MgZn5S4Te2 (Cm)
functional: r²SCAN
remark: doubtful
direction-averaged hole mass mh (harmonic mean): 0.540 m_e

LaBiCu2O2Te2 (P4mm)
functional: r²SCAN
average volume per atom: 20.1 Å³ per atom